Computed values

When a cubic W$_{4}$Ir$_{4}$In$_{3}$Ga(311) slab (#215) is calculated with DFT-PBEsol, the surface energy γ is 2.1 J/m².

When an orthorhombic Pt$_{8}$Cu$_{7}$In$_{3}$(221) slab (#65) is calculated with r²SCAN+rVV10, the surface energy γ is 1.9 J/m².